Computed values

r²SCAN predicts that Mg2Ni2Al (C2/c) has an average Bader volume per Mg atom of 6.2 Å³, an average Bader volume per Ni atom of 25.7 Å³ and an average Bader volume per Al atom of 12.2 Å³.

r²SCAN gives Y2Pt3GaGe4 (P-4m2) a g(EF) of 0.24 per eV per atom.